Calculated properties

vanadium monohydride (Cccm); DFT-r2SCAN; mass density: 5.14 g/cm^3; energy above the convex hull of competing phases: -35 meV/atom; density of states at the Fermi level: 0.08 per eV per atom; vs measured: VH (phase not stated): density = 5.4 g/cm³
Nb2OTe4Cl10 (P-1); HSE06 with spin-orbit coupling where it matters; average electron effective mass: 1.62 m_e
Be4B6O13 (I-43m), temperature: 300; DFT-r2SCAN; highest principal lattice thermal conductivity (LTC) at 300 K from an r2SCAN phonon BTE calculation: 12.27 W/mK; r2SCAN BTE 4ph share of heat-carrying phonon scattering at T = 300 K: 11.5 %; phonon MFP at 50% of cumulative κL at 300 K from the Boltzmann transport equation with r2SCAN: 16.4 nm; lattice contribution to the thermal conductivity along a at 300 K (Boltzmann transport, r2SCAN functional): 12.27 W/mK; r2SCAN lattice thermal conductivity κL in the b direction at 300 K from the phonon Boltzmann equation: 12.27 W/mK; lattice contribution to the c-axis thermal conductivity at 300 K from Boltzmann transport theory at the r2SCAN level: 12.27 W/mK
FeRh3O6 (R3); r2SCAN+U; mass density: 7.28 g/cm^3; energy above the convex hull of competing phases: 23 meV/atom